First-principles data

crystal  symmetry  theory  mean Bader basin volume (Ba) [Å³]  mean Bader basin volume (Pt) [Å³]  mean Bader basin volume (Bi) [Å³]  mean Bader basin volume (Sb) [Å³]
orthorhombic BaPtBiSb  Cmcm  r²SCAN+rVV10  28.1  25.8  38.5  24.2